DFT results

Task: estimate the r²SCAN result for the (11-20) surface of Zr2TiN (P63/mmc) (6.3 Å film).
Answer: electronic DOS in a window of about ±0.2 eV centered on the Fermi energy 1.106 states/eV per atom

Q: What does PBEsol+DMFT give for BiMoO$_4$ (Pnc2)?
A: The highest long-lived on-site d-electron moment in the paramagnetic (PM) phase is 0.796 μB and the largest unscreened (instantaneous) d-shell local moment is 1.650 μB.

Q: What does PBEsol give for the (111) surface plane of Tl$_3$Ca (Pm$\bar{3}$m) (t$_{film}$ = 5.5 Å)?
A: The γ$_{surf}$ is 0.48 J m⁻².

Q: What does PBEsol give for ordered Rb$_2$S$_{0.5}$Se$_{0.5}$ (P4/mmm)?
A: The bulk elastic modulus is 16 GPa.

Task: estimate the LDA result for a nanosheet of CuC$_3$NH$_4$I (P$\bar{1}$) (1 monolayer).
Answer: ionization energy 4.58 eV

Task: estimate the r²SCAN result for AuHf$_4$GeN$_2$ (P$\bar{6}$m2).
Answer: electronic DOS in a window of about ±0.2 eV centered on the Fermi energy 0.337 states/eV per atom

Task: estimate the PBEsol result for Mn incorporated on the Ir sublattice in AlCoIrTi (F$\bar{4}$3m) (1-in-8 replacement).
Answer: substitution energy 1.06 eV

Task: estimate the PBEsol result for a (010) film of La3In2 (about 7 Å thick).
Answer: electronic DOS in a window of about ±0.2 eV centered on the Fermi energy 1.254 states/eV per atom

Q: What does r²SCAN give for copper monoxide (CuO) (I4/m)?
A: The electronic DOS in a window of about ±0.4 eV centered on the Fermi energy is 0.540 states/eV per atom.

Task: estimate the MACE-MPA-0+D3(BJ) (machine-learned potential) result for Ga$_2$GeO$_5$ (Cmcm).
Answer: cell volume per atom 10.9 Å3/atom

Task: estimate the r²SCAN result for ordered PbTe$_{0.2}$Se$_{0.8}$ (P$\bar{1}$).
Answer: cell volume per atom 30.5 Å3/atom

Q: What does PBEsol give for a neutral S self-interstitial in Y$_2$SiS (I4$_1$/amd) (supercell of 32 atoms)?
A: The electronic DOS in a window of about ±0.4 eV centered on the Fermi energy is 0.261 states/eV per atom.